Simulation summary

- reaction Mo(acac)3* + H* → Mo(acac)2* + Hacac* on Mo(110) precovered with 9.1 H per nm², 1.75 nm² cell, Hacac: acetylacetone (enol), acac: acetylacetonate: rev-vdW-DF2 (remark: the barrier may be too low, as DFT didn't follow the whole path; DFT didn't follow the whole path) TS Mo···O distance (bond cleavage) 2.99 Å, TS O···H distance (bond formation) 0.99 Å, imaginary frequency of the transition state (magnitude, rigid slab) 54 1/cm, net Bader charge on the adsorbate in the activated complex -1.97 e, ΔE_ZPE‡ for the forward reaction 0.06 eV